{"compound": "gas-phase reaction InMe3(C2H4) → InMe3 + C2H4", "method": "ωB97M(2)//PBE0-D3(BJ)", "remark": "this method missed its lab check; a ligand is only loosely held", "ΔH_diss(298 K) of the bond [kJ/mol]": 26.6}